Computed values

r2SCAN+rVV10 on rev-vdW-DF2 geometries run on bare NiAl(110), ordered monolayer of the alkyne C6H10 (R-C≡CH → RCC* + ½ H2, R = butyl), 4.33 molecules per nm², 1 per cell (remark: this kind of calculation missed its lab check; such changes were mostly too negative) finished: work function change upon coating = -1.48 eV
r2SCAN+rVV10 on rev-vdW-DF2 geometries run on bare TiN(100), ordered monolayer of the thiol C11H22S (R-SH → RS* + ½ H2, R = undec-10-enyl), 3.74 molecules per nm², 1 per cell (remark: this kind of calculation missed its lab check; such changes were mostly too negative) finished: work function change upon coating = 1.33 eV
r2SCAN+rVV10 on rev-vdW-DF2 geometries run on pristine (101) face of TiO2 in the anatase structure, ordered monolayer of the alcohol C10H5F17O (R-OH → RO* + H*, R = 1H,1H,2H,2H-perfluorodecyl, H* on a surface anion), coverage 3.45 molecules nm⁻², 2 per surface cell (remark: this kind of calculation missed its lab check; such changes were mostly too negative; protons moved, so the layer isn't quite the equation's product) finished: coating-induced vacuum level shift without band bending = -0.84 eV
BEEF-vdW on rev-vdW-DF2 geometries run on clean Ag(111) single-crystal surface, ordered monolayer of the phosphonic acid C11H23O3P (R-PO(OH)2 → RPO3H* + ½ H2, R = undec-10-enyl), coverage 3.97 molecules nm⁻², 2 per surface cell (remark: this kind of calculation missed its lab check; such changes were mostly too negative) finished: work function change upon coating = -0.04 eV
rev-vdW-DF2 run on Al2O3(1-102) (α phase, clean surface), ordered monolayer of the sulfonic acid C6H6O3S (R-SO3H → RSO3* + H*, R = phenyl, H* on a surface anion), coverage 2.74 molecules nm⁻², 2 per surface cell (remark: this kind of calculation missed its lab check; such changes were mostly too negative) finished: coating-induced vacuum level shift without band bending = -0.82 eV
rev-vdW-DF2 run on clean Ru(0001) single-crystal surface, ordered monolayer of the thiol C18H38S (R-SH → RS* + ½ H2, R = octadecyl), coverage 4.54 molecules nm⁻², 2 per surface cell (remark: this kind of calculation missed its lab check; such changes were mostly too negative) finished: work function change upon coating = -1.95 eV
r2SCAN+rVV10 on rev-vdW-DF2 geometries run on pristine ZrN(100), ordered monolayer of the carboxylic acid C13H26O2 (R-COOH → RCOO* + ½ H2, R = dodecyl), coverage 3.82 molecules nm⁻², 2 per surface cell (remark: this kind of calculation missed its lab check; such changes were mostly too negative) finished: work function change upon coating = 0.24 eV
BEEF-vdW on rev-vdW-DF2 geometries run on hydroxylated rutile SnO2(110), with 4.7 terminal OH and 4.7 bridging OH per nm², ordered monolayer of the silanetriol C4H12O3Si (O-H* + R-Si(OH)3 → O-Si(OH)2R* + H2O, R = butyl), 4.66 molecules per nm², 2 per cell (remark: this kind of calculation missed its lab check; sensitive to the slab's thickness; such changes were mostly too negative; the silanes aren't cross-linked; includes a rearrangement of the surface) finished: coating-induced vacuum level shift without band bending = 0.11 eV
rev-vdW-DF2 run on bare tetragonal SrTiO3(001), SrO-ended, ordered monolayer of the thiol C8H18S (R-SH → RS* + H*, R = octyl, H* on a surface anion), 4.95 molecules per nm², 3 per cell (remark: this kind of calculation missed its lab check; such changes were mostly too negative; protons moved, so the layer isn't quite the equation's product) finished: coating-induced vacuum level shift without band bending = 1.90 eV
r2SCAN+rVV10 on rev-vdW-DF2 geometries run on clean Al(111) single-crystal surface, ordered monolayer of the thiol C2H6S (R-SH → RS* + ½ H2, R = ethyl), coverage 4.15 molecules nm⁻², 2 per surface cell (remark: this kind of calculation missed its lab check; such changes were mostly too negative; a thicker slab binds a little more weakly) finished: work function change upon coating = -1.04 eV
BEEF-vdW on rev-vdW-DF2 geometries run on pristine (001) facet of monoclinic-phase ZrO2, ordered monolayer of the amine C8H19N (R-NH2 → RNH2*, R = octyl), coverage 3.73 molecules nm⁻², 1 per surface cell (remark: this kind of calculation missed its lab check; such changes were mostly too negative; the surface may rebuild to a lower form) finished: coating-induced vacuum level shift without band bending = -2.32 eV
BEEF-vdW on rev-vdW-DF2 geometries run on clean Re(0001) single-crystal surface, ordered monolayer of the thiol C12H26S (R-SH → RS* + ½ H2, R = dodecyl), coverage 3.81 molecules nm⁻², 1 per surface cell (remark: this kind of calculation missed its lab check; such changes were mostly too negative) finished: work function change upon coating = -1.60 eV
optB88-vdW on rev-vdW-DF2 geometries run on clean Ni(111) single-crystal surface, ordered monolayer of the phosphonic acid C8H19O3P (R-PO(OH)2 → RPO3* + H2, R = octyl), coverage 3.85 molecules nm⁻², 1 per surface cell (remark: this kind of calculation missed its lab check; such changes were mostly too negative; noisy by about 0.05 eV) finished: work function change upon coating = -0.64 eV
optB88-vdW on rev-vdW-DF2 geometries run on bare La2O3(0001) in its hexagonal polymorph, ordered monolayer of the phosphonic acid C8H19O3P (R-PO(OH)2 → RPO3H* + H*, R = octyl, H* on a surface anion), coverage 3.74 molecules nm⁻², 2 per surface cell (remark: this kind of calculation missed its lab check; such changes were mostly too negative; protons moved, so the layer isn't quite the equation's product; includes a rearrangement of the surface) finished: coating-induced vacuum level shift without band bending = -0.80 eV
rev-vdW-DF2 run on pristine GaN(10-10), ordered monolayer of the phosphonic acid C11H25O4P (R-PO(OH)2 → RPO3H* + H*, R = 11-hydroxyundecyl, H* on a surface anion), coverage 4.06 molecules nm⁻², 2 per surface cell (remark: this kind of calculation missed its lab check; such changes were mostly too negative; protons moved, so the layer isn't quite the equation's product) finished: coating-induced vacuum level shift without band bending = 1.40 eV
BEEF-vdW on rev-vdW-DF2 geometries run on pristine RuAl(110), ordered monolayer of the alcohol C10H5F17O (R-OH → RO* + ½ H2, R = 1H,1H,2H,2H-perfluorodecyl), coverage 2.28 molecules nm⁻², 2 per surface cell (remark: this kind of calculation missed its lab check; r2SCAN+rVV10's magnetism here may be an artefact; such changes were mostly too negative) finished: work function change upon coating = -0.72 eV
r2SCAN+rVV10 on rev-vdW-DF2 geometries run on bare rutile GeO2(110), ordered monolayer of the alcohol C8H18O (R-OH → RO* + H*, R = octyl, H* on a surface anion), 3.74 molecules per nm², 2 per cell (remark: this kind of calculation missed its lab check; sensitive to the slab's thickness; such changes were mostly too negative; protons moved, so the layer isn't quite the equation's product) finished: coating-induced vacuum level shift without band bending = -2.37 eV
r2SCAN+rVV10 on rev-vdW-DF2 geometries run on Si(110) with every atop Si site capped by one H atom, ordered monolayer of the alkyne C20H38 (Si-H* + R-C≡CH → Si-CH=CHR*, R = octadecyl), coverage 4.79 molecules nm⁻², 2 per surface cell (remark: this kind of calculation missed its lab check; such changes were mostly too negative) finished: coating-induced vacuum level shift without band bending = -1.00 eV
optB88-vdW on rev-vdW-DF2 geometries run on bare β-Ga2O3(010), ordered monolayer of the carboxylic acid C7H6O2 (R-COOH → RCOO* + H*, R = phenyl, H* on a surface anion), 4.37 molecules per nm², 3 per cell (remark: this kind of calculation missed its lab check; such changes were mostly too negative) finished: coating-induced vacuum level shift without band bending = -2.16 eV
BEEF-vdW on rev-vdW-DF2 geometries run on clean Ir(111) single-crystal surface, ordered monolayer of the thiol C6H6S (R-SH → RS* + ½ H2, R = phenyl), coverage 5.24 molecules nm⁻², 2 per surface cell (remark: this kind of calculation missed its lab check; such changes were mostly too negative) finished: work function change upon coating = -2.44 eV
BEEF-vdW on rev-vdW-DF2 geometries run on clean Pt(111) single-crystal surface, ordered monolayer of the alcohol C10H5F17O (R-OH → RO* + ½ H2, R = 1H,1H,2H,2H-perfluorodecyl), coverage 2.5 molecules nm⁻², 1 per surface cell (remark: this kind of calculation missed its lab check; such changes were mostly too negative) finished: work function change upon coating = 0.31 eV
rev-vdW-DF2 run on bare ZnO(10-10) in the wurtzite structure, ordered monolayer of the carboxylic acid C13H23F3O2 (R-COOH → RCOO* + H*, R = 12,12,12-trifluorododecyl, H* on a surface anion), coverage 2.98 molecules nm⁻², 1 per surface cell (remark: this kind of calculation missed its lab check; such changes were mostly too negative) finished: coating-induced vacuum level shift without band bending = -0.17 eV
BEEF-vdW on rev-vdW-DF2 geometries run on clean Ta(110) single-crystal surface, ordered monolayer of the thiol C12H10S (R-SH → RS* + ½ H2, R = biphenyl-4-yl), coverage 5.21 molecules nm⁻², 2 per surface cell (remark: this kind of calculation missed its lab check; such changes were mostly too negative) finished: work function change upon coating = -2.04 eV
optB88-vdW on rev-vdW-DF2 geometries run on bare WC(0001), ending in W, ordered monolayer of the phosphonic acid C4H11O3P (R-PO(OH)2 → RPO3H* + ½ H2, R = butyl), coverage 3.42 molecules nm⁻², 1 per surface cell (remark: this kind of calculation missed its lab check; such changes were mostly too negative; noisy by about 0.05 eV) finished: work function change upon coating = -2.56 eV